1. Li2SrSiO4 in I-42m: r²SCAN net magnetization 0.00 Bohr magnetons per atom
2. monoclinic Mn5O8 in C2/m: harmonic phonons (r2SCAN+U+rVV10, with PBEsol+U's Born charges) lowest optical phonon frequency at Γ from r2SCAN+U (negative if imaginary) 178 cm⁻¹, r2SCAN+U maximum zone-center phonon frequency without the nonanalytic correction 700 cm⁻¹, lowest phonon frequency at cell-doubling wave vectors (r2SCAN+U, negative if imaginary) 63 cm⁻¹, imaginary soft-mode frequency from r2SCAN with a Hubbard U correction (most negative value, 0 if none) 0 cm⁻¹, maximum phonon frequency (r2SCAN+U) 721 cm⁻¹, centroid of the r2SCAN+U phonon DOS 403 cm⁻¹